Task: estimate the r2SCAN+rVV10 result for the 155Gd Mössbauer spectrum of Na3GdBr3Cl3 (R3).
Answer: δ(Gd) relative to the SmPd₃ source 0.53 mm/s, nuclear quadrupole coupling constant of gadolinium 0.49 mm/s, electric field gradient Vzz at Gd 1.12 ×10²¹ V/m² and gadolinium electric field gradient (EFG) asymmetry parameter 0.00

Task: estimate the DFT (r2SCAN) result for the 155Gd Mössbauer spectrum of CaGdCuSe2S (Cmcm).
Answer: δ(Gd) relative to the SmPd₃ source 0.55 mm/s, nuclear quadrupole coupling constant of gadolinium 0.72 mm/s, electric field gradient Vzz at Gd 1.64 ×10²¹ V/m² and gadolinium electric field gradient (EFG) asymmetry parameter 0.10

Q: What does r2SCAN+rVV10 give for Gd-155 Moessbauer spectrometry of CdGdFrSe₃ (Cmcm)?
A: The δ(Gd) relative to the SmPd₃ source is 0.53 mm/s, the nuclear quadrupole coupling constant of gadolinium is 3.15 mm/s, the electric field gradient Vzz at Gd is 7.15 ×10²¹ V/m² and the gadolinium electric field gradient (EFG) asymmetry parameter is 0.50.

Task: estimate the r2SCAN+rVV10 result for Gd-155 Moessbauer spectrometry of YGdBr₆ (C2).
Answer: δ(Gd) relative to the SmPd₃ source 0.52 mm/s, nuclear quadrupole coupling constant of gadolinium 0.89 mm/s, electric field gradient Vzz at Gd 2.02 ×10²¹ V/m² and gadolinium electric field gradient (EFG) asymmetry parameter 0.28